YAl2N3 (Cmc2_1), (110) slab, 15.0 Å thick layer by LDA (remark: doubtful: it includes the strain energy of another functional's geometry) -> surface energy per unit area 1.90 J/m2
PbSn3O4, sheet by PBEsol (remark: doubtful) -> ionization potential 4.78 eV
TiSn2Se6 (R-3), sheet, 1 layer by PBE+D3(BJ) -> average DOS within approximately ±0.2 eV of the Fermi level 0.341 states/eV per atom
TaTiC2 (P4/mmm), (110) slab, 11.0 Å thick layer by PBEsol -> work function Φ 3.81 eV